First-principles data

* yttrium indium oxide YIn$_5$O$_9$ (space group Cm, monoclinic): DFT-PBEsol (remark: doubtful: the cell and its end members may not have kept one structure) mixing energy relative to Y$_2$O$_3$ and In$_2$O$_3$ in the C2/m structure -0.029 meV atom⁻¹
* Y4In2O9 (space group Cm): DFT (LDA) (remark: doubtful: it includes the strain energy of another functional's geometry) mixing energy relative to Y$_2$O$_3$ and In$_2$O$_3$ in the C2/m structure 32.94 meV atom⁻¹